Simulation summary

crystal & system & functional & remark & result \\
\hline
β-Si3N4(0001) terminated by 6.0 NH2 and 6.0 NH per nm², dosed with 2.7 HCl per nm² & one impact of a neutral 25 eV Ar atom, incident along the normal, on a line that passes 1.67 Å from Cl 1.9 Å above the top and 1.51 Å from H 0.5 Å above the top, slab at 0 K, depths below the host's highest atom, negative above it & r2SCAN molecular dynamics & one trajectory, not a mean & instantaneous depth of the bombarding particle 1.2 fs into the trajectory -5.16 angstrom; instantaneous depth of the bombarding particle 7.1 fs into the trajectory -4.51 angstrom; instantaneous depth of the bombarding particle 13 fs into the trajectory -3.86 angstrom; instantaneous depth of the bombarding particle 19 fs into the trajectory -3.22 angstrom; instantaneous depth of the bombarding particle 25.2 fs into the trajectory -2.61 angstrom; instantaneous depth of the bombarding particle 31.8 fs into the trajectory -2.00 angstrom \\
initially bare Si(100), with buckled dimers (p(2×2)), after adding 13.5 F per nm² & one impact of a neutral 15 eV Ar atom, incident along the normal, aimed at a point 0.1 Å from the highest Si atom, on a line that passes 1.30 Å from F 0.8 Å above the top and 1.50 Å from F 0.6 Å above the top, slab at 0 K, depths below the host's highest atom, negative above it & r2SCAN molecular dynamics & one trajectory, not a mean & instantaneous depth of the bombarding particle 1.3 fs into the trajectory -3.76 angstrom; instantaneous depth of the bombarding particle 8.9 fs into the trajectory -3.12 angstrom; instantaneous depth of the bombarding particle 16.6 fs into the trajectory -2.48 angstrom; instantaneous depth of the bombarding particle 26.3 fs into the trajectory -1.80 angstrom; instantaneous depth of the bombarding particle 30.1 fs into the trajectory -1.63 angstrom; instantaneous depth of the bombarding particle 52.3 fs into the trajectory -1.65 angstrom \\
bare (-111)-oriented monoclinic HfO2 surface & one impact of a neutral 50 eV Ar atom, incident at 30° from the normal, on a line that passes 1.97 Å from O 1.0 Å below the top and 0.48 Å from Hf 1.5 Å below the top, slab at 0 K, depths below the host's highest atom, negative above it & r2SCAN molecular dynamics & one trajectory, not a mean & instantaneous depth of the bombarding particle 0.8 fs into the trajectory -3.20 angstrom; instantaneous depth of the bombarding particle 5 fs into the trajectory -2.64 angstrom; instantaneous depth of the bombarding particle 9.2 fs into the trajectory -2.08 angstrom; instantaneous depth of the bombarding particle 13.4 fs into the trajectory -1.51 angstrom; instantaneous depth of the bombarding particle 17.6 fs into the trajectory -0.96 angstrom; instantaneous depth of the bombarding particle 21.9 fs into the trajectory -0.40 angstrom \\